| crystal | system | theory | remark | result |
|---|---|---|---|---|
| tetragonal (P4mm) BaTiO₃(001) sandwiched between RuO₂-terminated SrRuO₃(001) electrodes under short-circuit conditions | 17 cation planes thick, ending in BaO, cubic perovskite SrRuO3 strained to fit the film, abrupt single-domain model, with Ca in place of all the outermost cations at its top interface, polarized toward the top interface | r2SCAN+rVV10 | the same calculation in HSE06 missed its lab check; sensitive to spin | E_C − E_F at the interface that the polarisation points away from 1.11 eV; n-type SBH (polarization into the interface) 0.36 eV; Φ_p (P pointing away from the interface) 1.10 eV; E_F − E_V at the interface that the polarisation points towards 1.85 eV |
| polar Pca2_1 Hf₀.₅Zr₀.₅O₂(001) slab between the (110) faces of two tungsten electrodes shorted together | 8 cation planes thick, ordered alloy, bcc W strained to fit the film, abrupt single-domain model, polarization counted from cubic fluorite, with 1/6 O removed for each outermost cation at its top interface, polarized away from the top interface | LDA on r2SCAN+rVV10 geometries | the same calculation in HSE06 missed its lab check | E_C − E_F at the interface that the polarisation points away from 1.27 eV; n-type SBH (polarization into the interface) 1.55 eV; Φ_p (P pointing away from the interface) 2.73 eV; E_F − E_V at the interface that the polarisation points towards 2.45 eV |
| a shorted capacitor of polar (Pca21) Hf0.5Zr0.5O2 (001) between Mo(110) electrodes | 8 cation planes thick, ordered alloy, bcc Mo strained to fit the film, single domain, polarization counted from cubic fluorite, with Si in place of all the outermost cations at its top interface, polarized toward the top interface | HSE06 band edges on the r2SCAN+rVV10 line-up | this method missed its lab check; an interface reacted | E_C − E_F at the interface that the polarisation points away from 1.95 eV; n-type SBH (polarization into the interface) 1.28 eV; Φ_p (P pointing away from the interface) 3.80 eV; E_F − E_V at the interface that the polarisation points towards 4.47 eV |
| polar Pca2_1 ZrO₂(001) slab between the (0001) faces of two titanium electrodes shorted together | abrupt-interface single-domain slab with 8 cation planes, film lattice imposed in plane on hcp Ti, zero of polarization at cubic fluorite | RPBE on r2SCAN+rVV10 geometries | the same calculation in HSE06 missed its lab check; the film became distorted at an interface | E_C − E_F at the interface that the polarisation points away from 0.58 eV; n-type SBH (polarization into the interface) 0.52 eV; Φ_p (P pointing away from the interface) 3.35 eV; E_F − E_V at the interface that the polarisation points towards 3.41 eV |
| Pca2_1 Hf₀.₅Zr₀.₅O₂(001) ferroelectric capacitor with Si-terminated MoSi₂(001) electrodes under short-circuit boundary conditions | 8 cation planes thick, ordered alloy, tetragonal MoSi2 strained to fit the film, abrupt single-domain model, polarization counted from cubic fluorite | r2SCAN+rVV10 | the same calculation in HSE06 missed its lab check | E_C − E_F at the interface that the polarisation points away from 1.54 eV; n-type SBH (polarization into the interface) 2.22 eV; Φ_p (P pointing away from the interface) 3.09 eV; E_F − E_V at the interface that the polarisation points towards 2.41 eV |
| tetragonal (P4mm) PbTiO₃(001) sandwiched between SrO-terminated SrRuO₃(001) electrodes under short-circuit conditions | 17 cation planes thick, ending in TiO2, cubic perovskite SrRuO3 strained to fit the film, abrupt single-domain model, with Al in place of all the outermost cations at its top interface, polarized toward the top interface, reached by spontaneous reversal from the opposite polarity | PBEsol on r2SCAN+rVV10 geometries | the same calculation in HSE06 missed its lab check; sensitive to spin; carriers spilled into the film in r2SCAN+rVV10, so barriers and fields reflect a pinned band edge, not the interface | E_C − E_F at the interface that the polarisation points away from 1.64 eV; n-type SBH (polarization into the interface) 0.75 eV; Φ_p (P pointing away from the interface) 0.01 eV; E_F − E_V at the interface that the polarisation points towards 0.91 eV |
| shorted parallel-plate capacitor made of (0001)-oriented WZ Al₀.₇₅Y₀.₂₅N and (111)-oriented, silicon-terminated CoSi₂ electrodes | 8 cation planes thick, ordered alloy with zigzag chains of the rarer cation, fluorite-type CoSi2 strained to fit the film, abrupt single-domain model | r2SCAN+rVV10 | the same calculation in HSE06 missed its lab check; an electrode reconstructed | E_C − E_F at the interface that the polarisation points away from 0.96 eV; n-type SBH (polarization into the interface) 1.54 eV; Φ_p (P pointing away from the interface) 2.34 eV; E_F − E_V at the interface that the polarisation points towards 1.76 eV |
| ferroelectric o-phase (Pca21) HfO₂ (111) layer between two grounded N-terminated MoN (0001) contacts | single-domain slab with 6 cation planes, MoN in the NiAs structure strained to fit it, atomically abrupt interfaces, polarization measured from the cubic fluorite structure | HSE06 band edges on the r2SCAN+rVV10 line-up | this method missed its lab check; the electrode is strained by up to 5.9%; an electrode reconstructed | E_C − E_F at the interface that the polarisation points away from 3.85 eV; n-type SBH (polarization into the interface) 3.60 eV; Φ_p (P pointing away from the interface) 2.24 eV; E_F − E_V at the interface that the polarisation points towards 2.48 eV |
| polar Pca2_1 Hf₀.₅Zr₀.₅O₂(111) slab between the (0001) faces of two ruthenium electrodes shorted together | 6 cation planes thick, ordered alloy, hcp Ru strained to fit the film, abrupt single-domain model, polarization counted from cubic fluorite, with La in place of all the outermost cations and 1/2 O removed for each outermost cation at its top interface, polarized away from the top interface | HSE06 band edges on the r2SCAN+rVV10 line-up | this method missed its lab check | E_C − E_F at the interface that the polarisation points away from 2.87 eV; n-type SBH (polarization into the interface) 2.40 eV; Φ_p (P pointing away from the interface) 2.84 eV; E_F − E_V at the interface that the polarisation points towards 3.32 eV |
| shorted parallel-plate capacitor made of (0001)-oriented WZ AlN and (111)-oriented, silicon-terminated CoSi₂ electrodes | 8 cation layers thick, fluorite-structure CoSi₂ strained to match the film, single domain with abrupt interfaces | RPBE on r2SCAN+rVV10 geometries | the same calculation in HSE06 missed its lab check; an electrode reconstructed | E_C − E_F at the interface that the polarisation points away from 1.62 eV; n-type SBH (polarization into the interface) 2.07 eV; Φ_p (P pointing away from the interface) 2.73 eV; E_F − E_V at the interface that the polarisation points towards 2.28 eV |
| wurtzite Ga₀.₆₇Sc₀.₃₃N(0001) capacitor with Ti(0001) electrodes under short-circuit boundary conditions | monodomain film with 8 cation planes, chemically ordered with the minority cation in zigzag chains, lattice mismatch taken up by straining the hcp Ti | spin-polarized r2SCAN+rVV10 on geometries relaxed without spin | the same calculation in HSE06 missed its lab check; an electrode reconstructed; an interface reacted | E_C − E_F at the interface that the polarisation points away from 1.01 eV; n-type SBH (polarization into the interface) 1.60 eV; Φ_p (P pointing away from the interface) 2.47 eV; E_F − E_V at the interface that the polarisation points towards 1.88 eV |
| tetragonal (P4mm) PbZr₀.₅Ti₀.₅O₃(001) sandwiched between IrO₂-terminated SrIrO₃(001) electrodes under short-circuit conditions | 17 cation planes thick, ending in PbO, ordered alloy, cubic perovskite SrIrO3 strained to fit the film, abrupt single-domain model | spin-polarized r2SCAN+rVV10 on geometries relaxed without spin | the same calculation in HSE06 missed its lab check; sensitive to spin | E_C − E_F at the interface that the polarisation points away from 1.88 eV; n-type SBH (polarization into the interface) 0.81 eV; Φ_p (P pointing away from the interface) 0.94 eV; E_F − E_V at the interface that the polarisation points towards 2.01 eV |
| a shorted capacitor of wurtzite AlN (0001) between Ti-ended TiN(111) electrodes | 12 cation planes thick, rock-salt TiN strained to fit the film, abrupt single-domain model | RPBE on r2SCAN+rVV10 geometries | the same calculation in HSE06 missed its lab check; sensitive to spin | E_C − E_F at the interface that the polarisation points away from 1.85 eV; n-type SBH (polarization into the interface) 2.17 eV; Φ_p (P pointing away from the interface) 2.50 eV; E_F − E_V at the interface that the polarisation points towards 2.17 eV |
| IrAl(110)/Pca2_1-Hf₀.₅Zr₀.₅O₂(001)/IrAl(110) heterostructure under short-circuit boundary conditions | film thickness 8 cation planes, chemically ordered alloy, CsCl-structured IrAl strained in-plane to match the film, atomically sharp interfaces, single-domain state, P measured from cubic fluorite | PBEsol on r2SCAN+rVV10 geometries | the same calculation in HSE06 missed its lab check | E_C − E_F at the interface that the polarisation points away from 1.91 eV; n-type SBH (polarization into the interface) 1.91 eV; Φ_p (P pointing away from the interface) 2.15 eV; E_F − E_V at the interface that the polarisation points towards 2.14 eV |
| tetragonal BaTiO₃(001) thin film (space group P4mm) with rhodium (001) top and bottom electrodes shorted together | 17 cation planes thick, ending in BaO, fcc Rh strained to fit the film, abrupt single-domain model | TASK on r2SCAN+rVV10 geometries | the same calculation in HSE06 missed its lab check | E_C − E_F at the interface that the polarisation points away from 0.48 eV; n-type SBH (polarization into the interface) 0.84 eV; Φ_p (P pointing away from the interface) 2.15 eV; E_F − E_V at the interface that the polarisation points towards 1.79 eV |
| a shorted capacitor of tetragonal (P4mm) BaTiO3 (001) between Au(001) electrodes | 17 cation planes thick, ending in BaO, fcc Au strained to fit the film, abrupt single-domain model | PBEsol on r2SCAN+rVV10 geometries | the same calculation in HSE06 missed its lab check | E_C − E_F at the interface that the polarisation points away from 1.18 eV; n-type SBH (polarization into the interface) 0.74 eV; Φ_p (P pointing away from the interface) 0.64 eV; E_F − E_V at the interface that the polarisation points towards 1.07 eV |
| parallel-plate capacitor of wurtzite-type AlN(0001) with both Cu(110) plates grounded | monodomain ferroelectric 8 cation layers thick, fcc Cu constrained to its in-plane lattice, abrupt interfaces | LDA on r2SCAN+rVV10 geometries | the same calculation in HSE06 missed its lab check | E_C − E_F at the interface that the polarisation points away from 3.33 eV; n-type SBH (polarization into the interface) 2.19 eV; Φ_p (P pointing away from the interface) 0.95 eV; E_F − E_V at the interface that the polarisation points towards 2.09 eV |
| short-circuited Mo(111)/ZrO₂(111)/Mo(111) capacitor with the film in the ferroelectric Pca2_1 phase | body-centred cubic Mo strained onto a film of 6 cation planes, atomically abrupt contacts, single-domain state, zero of polarisation at cubic fluorite | PBEsol on r2SCAN+rVV10 geometries | the same calculation in HSE06 missed its lab check; the electrode is strained by up to 6.8% | E_C − E_F at the interface that the polarisation points away from 0.62 eV; n-type SBH (polarization into the interface) 0.90 eV; Φ_p (P pointing away from the interface) 3.22 eV; E_F − E_V at the interface that the polarisation points towards 2.94 eV |
| shorted parallel-plate capacitor made of (0001)-oriented WZ Al₀.₆₇Sc₀.₃₃N and (111)-oriented, titanium-terminated TiN electrodes | 8 cation planes thick, ordered alloy with zigzag chains of the rarer cation, rock-salt TiN strained to fit the film, abrupt single-domain model, with 2/3 N added for each outermost cation at its top interface, polarized toward the top interface | RPBE on r2SCAN+rVV10 geometries | the same calculation in HSE06 missed its lab check; the electrode is strained by up to 5.6% | E_C − E_F at the interface that the polarisation points away from 0.53 eV; n-type SBH (polarization into the interface) 1.57 eV; Φ_p (P pointing away from the interface) 2.46 eV; E_F − E_V at the interface that the polarisation points towards 1.42 eV |
| shorted parallel-plate capacitor made of (0001)-oriented WZ AlN and (001)-oriented, nickel-terminated NiAl electrodes | film thickness 8 cation planes, CsCl-structured NiAl strained in-plane to match the film, atomically sharp interfaces, single-domain state | HSE06 band edges on the r2SCAN+rVV10 line-up | this method missed its lab check; the electrode is strained by up to 6.0% | E_C − E_F at the interface that the polarisation points away from 3.50 eV; n-type SBH (polarization into the interface) 2.90 eV; Φ_p (P pointing away from the interface) 2.16 eV; E_F − E_V at the interface that the polarisation points towards 2.75 eV |
| polar Pca2_1 HfO₂(001) slab between the (111) faces of two silver electrodes shorted together | thickness 8 cation planes, fcc-Ag strained in plane to the ferroelectric, atomically sharp interfaces, monodomain, polarization with respect to the cubic fluorite phase | RPBE on r2SCAN+rVV10 geometries | the same calculation in HSE06 missed its lab check | E_C − E_F at the interface that the polarisation points away from 2.47 eV; n-type SBH (polarization into the interface) 2.11 eV; Φ_p (P pointing away from the interface) 2.08 eV; E_F − E_V at the interface that the polarisation points towards 2.45 eV |
| a shorted capacitor of wurtzite AlN (0001) between N-ended WN(0001) electrodes | 8 cation planes thick, NiAs-type WN strained to fit the film, abrupt single-domain model | spin-polarized r2SCAN+rVV10 on geometries relaxed without spin | the same calculation in HSE06 missed its lab check; an electrode reconstructed; sensitive to spin | E_C − E_F at the interface that the polarisation points away from 3.88 eV; n-type SBH (polarization into the interface) 4.13 eV; Φ_p (P pointing away from the interface) 1.05 eV; E_F − E_V at the interface that the polarisation points towards 0.80 eV |
| polar Pca2_1 HfO₂(001) slab between the (0001) faces of two rhenium electrodes shorted together | abrupt-interface single-domain slab with 8 cation planes, film lattice imposed in plane on hcp Re, zero of polarization at cubic fluorite | LDA on r2SCAN+rVV10 geometries | the same calculation in HSE06 missed its lab check; the electrode is strained by up to 5.3% | E_C − E_F at the interface that the polarisation points away from 1.28 eV; n-type SBH (polarization into the interface) 2.23 eV; Φ_p (P pointing away from the interface) 3.10 eV; E_F − E_V at the interface that the polarisation points towards 2.15 eV |
| a shorted capacitor of tetragonal (P42/nmc) HfO2 (100) between W(110) electrodes | 8 cation planes thick, clamped to the polar phase's lattice, pseudocubic indices, fourfold axis in the plane along the polar phase's long axis, bcc W strained to fit the film, abrupt single-domain model | RPBE on r2SCAN+rVV10 geometries | the same calculation in HSE06 missed its lab check | n-type Schottky barrier height Φ_Bn (mean of the two interfaces) 1.31 eV; hole barrier height averaged over both interfaces 3.44 eV |